Calculated properties

crystal, theory, result
"Ga0.5In0.5As/Ga0.5625In0.4375As heterostructure, coherently strained to (001)-oriented In0.25Ga0.75As", HSE06 with spin–orbit coupling, CBO (Ga0.5625In0.4375As relative to Ga0.5In0.5As) -0.00488 eV; VBO (Ga0.5In0.5As relative to Ga0.5625In0.4375As) 0.0204 eV; theoretical E_g(Ga0.5In0.5As) 0.731 eV; theoretical E_g(Ga0.5625In0.4375As) 0.747 eV
"Ge0.53125Si0.46875/Ge0.5Si0.5 heterostructure, coherently strained to (001)-oriented Si", HSE06 with spin–orbit coupling, CBO (Ge0.5Si0.5 relative to Ge0.53125Si0.46875) -0.0102 eV; VBO (Ge0.53125Si0.46875 relative to Ge0.5Si0.5) 0.0329 eV; theoretical E_g(Ge0.53125Si0.46875) 0.758 eV; theoretical E_g(Ge0.5Si0.5) 0.781 eV
"Mg0.625Hg0.375Te/Hg0.375Mg0.625S0.4375Te0.5625 heterostructure, coherently strained to (001)-oriented Cd0.3125Mg0.6875S0.1875Te0.8125", HSE06 with spin–orbit coupling, CBO (Hg0.375Mg0.625S0.4375Te0.5625 relative to Mg0.625Hg0.375Te) -0.280 eV; VBO (Mg0.625Hg0.375Te relative to Hg0.375Mg0.625S0.4375Te0.5625) 0.268 eV; theoretical E_g(Mg0.625Hg0.375Te) 1.44 eV; theoretical E_g(Hg0.375Mg0.625S0.4375Te0.5625) 1.42 eV
"Ge0.6875Si0.3125/Ge0.25Si0.75 heterostructure, coherently strained to (001)-oriented Si", HSE06 with spin–orbit coupling, CBO (Ge0.25Si0.75 relative to Ge0.6875Si0.3125) -0.169 eV; VBO (Ge0.6875Si0.3125 relative to Ge0.25Si0.75) 0.454 eV; theoretical E_g(Ge0.6875Si0.3125) 0.651 eV; theoretical E_g(Ge0.25Si0.75) 0.935 eV